Simulation summary

With B3LYP-D4/C-PCM with no outer waters, we obtain for aqueous [Sb(O2)(OH)5]²⁻ (octahedral, singlet, ligand bound by 1 O; ligand, in any protonation state: peroxide) a bond length from Sb to the ligand's O of 2.047 Å, a shortest bond length from Sb to hydroxide of 2.010 Å and a longest bond length from Sb to hydroxide of 2.044 Å.